Calculated properties

1. monoclinic Ga2B3N5 (space group Cm), Al_Ga center (site 1 of 2), 1 in 6: r2SCAN meta-GGA calculated widest band gap in the vicinity of the Fermi level 3.474 eV, calculated HOMO-LUMO gap 3.474 eV
2. trigonal HfTa2Cr8Al intermetallic (space group P3m1), Zr_Ta center (next to 12 Cr, 3 Hf and 1 Ta), 1 in 6: r2SCAN+SOC electronic DOS in a window of about ±0.4 eV centered on the Fermi energy 0.739 states/eV per atom